formula & space group & case & theory & defect formation enthalpy ΔH$_f$ [eV] \\
\hline
B$_6$Ba$_2$O$_{13}$Zn$_2$ & P$\bar{1}$, no. 2 & neutral oxygen monovacancy, site 2i at 0.47 0.87 0.42, O-rich & r2SCAN & 5.38 \\
Cu$_2$La$_2$O$_5$ & C2/c, no. 15 & neutral oxygen monovacancy, site 8f at 0.17 0.28 0.96, O-rich & r2SCAN & 2.05 \\
PdSn3 & Cmce & neutral Pd vacancy, Pd-rich & r2SCAN & 1.57 \\
CuHg2GaTe4 & I-42m & neutral Cu vacancy, Cu-rich & r2SCAN+rVV10 & 0.10 \\